Computed values

Zr₂Ir₃Si₅ (Ibam); r²SCAN; minimum plasma frequency over all directions 1.78 eV; maximum plasma frequency over all directions 3.22 eV; a-axis plasma frequency 1.78 eV; ωp (E ∥ b) 3.22 eV; c-axis plasma frequency 2.32 eV; rms Fermi velocity 4.12 10⁵ m/s
Mg₂ZnP₂ (P3m1), gap: G0W0, wavelength: 633, pitch: 285, height: 316; r2SCAN with the gap of G₀W₀@r2SCAN, with independent particles; refractive index n of the film at 633 nm 3.24; thin-film extinction coefficient (k) at λ = 633 nm 0.00
Ag3SiS4 (I-42m); r²SCAN; 300 K resistivity of 8-nm-wide square nanowires calculated with the r²SCAN functional 204.9 uOhm cm
GeSiO4 (I-4); r2SCAN, of the electrons alone, at long wavelengths; real part of the refractive index 1.540; birefringence 0.009
Zr2Cu (I4/mmm), (110) surface; r²SCAN; surface formation energy 1.86 J m⁻²
Ag3In2 (P-3m1), (01-11) surface; r²SCAN; electron work function 4.01 eV
La4IrSe3 (R-3m); r2SCAN+rVV10; bulk modulus B0 70 GPa
SrCoRuO₃(O₂) (P2₁/c); r2SCAN+U; formation energy from the elements -1.50 eV/atom